rev-vdW-DF2 predicts that the reaction Ru(C2H5)Cp(CO)* → Ru(C2H5)(Cp)* + CO* on Ru(0001) (remark: this method puts whole depositions too far uphill) has a reaction energy relative to isolated adsorbed species, without coadsorbate interactions of -0.12 eV. r²SCAN+rVV10 gives the reaction OMe* → O* + CH3* (ligand's decomposition on a metal; following MeOH → OMe* + H) on bare Mo(110) facet (lateral cell area of 1.12 nm²) (remark: not checked against measurements) an E_rxn of -1.57 eV.